With WC, we obtain for a neutral H interstitial in Ti3AuAl2 (P4/mmm) (24-atom cell) a density of states within about 0.4 eV of the Fermi level of 0.870 states/eV per atom.
With PBEsol, we obtain for a neutral Pd vacancy (8-fold site) in MgY2Pd3Al4 (P-4m2) (40-atom cell) a density of states within about 0.4 eV of the Fermi level of 0.582 states/eV per atom.
With r2SCAN-L, we obtain for Ge substituting for Si in FeSi2 (P4/mmm) (1 in 16) a density of states within about 0.4 eV of the Fermi level of 0.427 states/eV per atom.
Calculations on V5Se4 (I4/m) with rMS-RPBEl yield a density of states within about 0.4 eV of the Fermi level of 0.698 states/eV per atom.
Calculations on V6MoAl (Pm-3) with r2SCAN yield a density of states within about 0.4 eV of the Fermi level of 1.000 states/eV per atom.
With HSE06, we obtain for a Mg dopant on an In site (MgIn) in InZn2AuLa (I-4m2) (1 in 5) a density of states within about 0.4 eV of the Fermi level of 0.536 states/eV per atom.
With r2SCAN, we obtain for neutral antisite As on the B sublattice (AsB) (site 1 of 5) in Ga3B5N4As4 (Cm) (32-atom cell) a density of states within about 0.4 eV of the Fermi level of 0.077 states/eV per atom.
With r2SCAN, we obtain for the neutral Sr self-interstitial (Sr_i) in Sr4Ba5 (I4/mmm) (27-atom cell) a density of states within about 0.4 eV of the Fermi level of 1.398 states/eV per atom.
Calculations on a Cu dopant on a Pt site (CuPt) in PtZrSi (P6_3mc) (1 in 12) with HSE06 yield a density of states within about 0.4 eV of the Fermi level of 0.226 states/eV per atom.
With r2SCAN+SOC, we obtain for a S dopant on a P site (SP) (next to 1 Al and 3 Ga) in Al3Ga2N3P2 (R3m) (1 in 8) a density of states within about 0.4 eV of the Fermi level of 0.077 states/eV per atom.
Calculations on RhCo4Cr2V (I4/mmm) with PBEsol yield a density of states within about 0.4 eV of the Fermi level of 1.222 states/eV per atom, a spin polarisation near the Fermi level of 10.20 %, a largest spin moment on one atom of 0.367 μB and an energy of mixing from VCr2Rh5 and VCr2Co5 in the I4/mmm structure of 6.514 meV/atom.
With r2SCAN, we obtain for IrFe4Cr (F-43m) a density of states within about 0.4 eV of the Fermi level of 0.828 states/eV per atom, a spin polarisation near the Fermi level of 43.70 % and a largest spin moment on one atom of 3.143 μB.
Calculations on CoPt3Ni2Al5Cd (C2/m) (close pair) with r2SCAN+rVV10 (remark: not the ground state) yield a density of states within about 0.4 eV of the Fermi level of 0.323 states/eV per atom, a spin polarisation near the Fermi level of -4.79 %, a net spin moment of the cell of 3.299 μB and a largest spin moment on one atom of 1.569 μB.
With TM, we obtain for a Se dopant on an O site (SeO) in infinite-layer CuCaO2 (1 in 16) a density of states within about 0.4 eV of the Fermi level of 0.208 states/eV per atom.
Calculations on GaTi5Si2 (I4/mcm) with MGGAC yield a density of states within about 0.4 eV of the Fermi level of 1.026 states/eV per atom.
Calculations on InHf4Te8 (R-3m) with optB88-vdW yield a density of states within about 0.4 eV of the Fermi level of 0.347 states/eV per atom.
With r2SCAN, we obtain for a Pd dopant on a Rh site (PdRh) in RhNb (P4/mmm) (12.5% Pd) a density of states within about 0.4 eV of the Fermi level of 0.801 states/eV per atom.
With LDA, we obtain for a neutral Ni vacancy (site 4 of 5) in Mn3FeNi12 (Cmmm) (32-atom cell) a density of states within about 0.4 eV of the Fermi level of 1.050 states/eV per atom, a spin polarisation near the Fermi level of -11.92 %, a net spin moment of the cell of 39.28 μB and a largest spin moment on one atom of 3.558 μB.
With PBEsol, we obtain for the neutral S self-interstitial (S_i) in Rh3S8 (R-3) (33-atom cell) a density of states within about 0.4 eV of the Fermi level of 0.378 states/eV per atom.
With MS-PBEl, we obtain for IrGe4 (P3_121) a density of states within about 0.4 eV of the Fermi level of 0.228 states/eV per atom.
Calculations on IrV3Zr2 (P6_3/mmc) with r2SCAN yield a density of states within about 0.4 eV of the Fermi level of 0.945 states/eV per atom.
Calculations on Cu4Sc3Ge4 (Immm) with HISS yield a density of states within about 0.4 eV of the Fermi level of 0.171 states/eV per atom.
With HSE06, we obtain for TiS (P63/mmc) a density of states within about 0.4 eV of the Fermi level of 0.421 states/eV per atom.
Calculations on AlPt2Co (I4/mmm) with PBEsol yield a density of states within about 0.4 eV of the Fermi level of 0.722 states/eV per atom, a spin polarisation near the Fermi level of -57.44 % and a largest spin moment on one atom of 1.671 μB.